LC-ωPBE-D3(BJ)/SMD//B3LYP-D4 predicts that the hydrolysis of the Si–C bond in Si(OH)3-CH(SiH3)2 (a cluster model of SiC or SiCO) by water in aqueous solution (pure water, 3 explicit water molecules added, via the associative pathway) (remark: this method missed its lab check; in ωB97M-V/SMD it lies below a neighboring minimum, so is no barrier from that side) has a free energy of activation from the separated reactants to the first transition state at 25 °C (Si–O bond formation with 2 hydrogen transfers) of 95.2 kJ/mol.
LC-ωPBE-D3(BJ)/SMD//B3LYP-D4 gives silicon oxidation by aqueous H2O2 in the cluster approximation (Si-Si bond of Si(OH)F2-SiH3) (1 M etchant, +3 explicit H2O, multi-step oxidation) (remark: this method missed its lab check; in ωB97M-V/SMD it lies below a neighboring minimum, so is no barrier from that side) a Gibbs free energy of the first transition state (Si-O bond formation and H transfer) relative to the separated reactants at 25 °C of 44.6 kJ/mol.